We ran PBEsol+D3(BJ) on PbCd₃S₄ in Cm, #8 and found that its mean electron effective mass is 0.42 electron masses.
We ran r2SCAN on MgSbF₅ in Immm, #71 (remark: doubtful) and found that its mean electron effective mass is 0.84 electron masses.
We ran LDA on bromoform (CHBr₃) in P6₃, #173 (at 4 GPa) and found that its mean electron effective mass is 0.72 electron masses.
When C₁₀H₈N₂ in P2₁/c, #14 (at 4.5 GPa) is calculated with BEEF-vdW, the mean electron effective mass is 4.08 electron masses.
We ran LDA on ZnSnO₃ in P4/mbm, #127 and found that its mean electron effective mass is 0.17 electron masses.
We ran PBEsol on In₂HfBr₂I₄ in C2/m, #12 (-1.5% biaxial strain in the (100) plane) (remark: doubtful) and found that its mean electron effective mass is 0.85 electron masses.
We ran HISS+SOC on TlZn2I5 in C2 and found that its mean electron effective mass is 1.12 electron masses.
When Mg₃TeSe₂ in Immm, #71 is calculated with WC, the mean electron effective mass is 0.25 electron masses.
We ran HSE06+D3 on C10H10O2S2 in C2/c (+1.5% biaxial strain in the (010) plane) and found that its mean electron effective mass is 2.52 electron masses.
We ran r2SCAN on BaSnZrTiO₆ in P4mm, #99 (remark: doubtful) and found that its mean electron effective mass is 0.88 electron masses.
We ran PBEsol on ordered CdS₀.₇₅Se₀.₂₅ in Pm, #6 (+1.5% shear strain between [100] and [001]) and found that its mean electron effective mass is 0.10 electron masses.
We ran vdW-DF-C09 on Zn₂Al₂N₂SO in Pm, #6 and found that its mean electron effective mass is 0.24 electron masses.
When CH₆BF₄N₃ in R3m, #160 (at 3 GPa) is calculated with r2SCAN, the mean electron effective mass is 2.09 electron masses.
We ran r2SCAN+D3(BJ)-ATM on Ge₂H₄O₂SSe in Pc, #7 (at 2 GPa) and found that its mean electron effective mass is 0.80 electron masses.
We ran HSE06 on Zr₃Pt₄As₄ in I-42m, #121 (on the lattice of Zr3Pt4Sb4) and found that its mean electron effective mass is 0.19 electron masses.
When Ti3Pt4Bi4 in I-42m is calculated with LDA (remark: doubtful: the gap is so narrow that the bands may be inverted), the mean electron effective mass is 0.39 electron masses.